First-principles data

Formula & Space group & Theory & B$_0$ [GPa] & measured \\
\hline
Nb1 Ni1 & P4/nmm & PET-OMat-S (machine-learned potential) & 181 & - \\
Cu7 Ir1 & P4/mmm & PET-OMAD-S (machine-learned potential) & 171 & - \\
Al1 La2 Pt1 & Amm2 & PET-MAD-S 1.6 (machine-learned potential) & 59 & - \\
Ca4 Ga2 Ni3 Pt1 & Cm & PET-OMat-S (machine-learned potential) & 63 & - \\
Ca1 Y1 Zn4 & Immm & MACE-MPA-0 (machine-learned potential) & 48 & - \\
Al1 Ca2 Nb1 O6 & Fm-3m & MACE-MPA-0 (machine-learned potential) & 172 & - \\
Na1 O2 Ta1 & P6$_3$/mmc & MACE-MPA-0 (machine-learned potential) & 171 & - \\
Li3 O1 P1 Se3 & Cm & PBEsol & 29 & - \\
Ag1 Cr4 Ni1 S8 & F-43m & PET-OMat-S (machine-learned potential) & 73 & - \\
YVO4 & I41/amd & PET-OMAD-S (machine-learned potential) & 133 & bulk modulus = 138 GPa \\
V6C3N2 & C2/m & PBEsol & 267 & - \\
Mo1 Ta2 W4 & R-3m & PET-MAD-S 1.6 (machine-learned potential) & 202 & - \\